DFT results

formula; space group; system; theory; result
SrLa2PbO6; R-3, No. 148; -; r²SCAN; "elastic constant C13 35.91 GPa; elastic constant C33 117.0 GPa; elastic constant C44 33.52 GPa; Poisson's ratio (Hill average) 0.284; longitudinal speed of sound in a polycrystal 4.640 km/s; transverse speed of sound in a polycrystal 2.550 km/s"
SrSn3Ti4O12; Amm2, No. 38; uniaxial [010] strain of -1.5%; r²SCAN; "energy relative to the unstrained cell 1.207 meV/atom; uniaxial stress, positive in tension -1.970 GPa"
Al8Ge; I4/mmm, No. 139; -; GGA-PBEsol; density of states within about 0.2 eV of the Fermi level 0.402 states/eV per atom
PbB2SnO6; R-3, No. 148; -; GGA-PBEsol; "shear modulus (Hill average) 47.84 GPa; Young's modulus (Hill average) 126.5 GPa; elastic constant C11 246.2 GPa; elastic constant C12 94.53 GPa; elastic constant C13 87.29 GPa"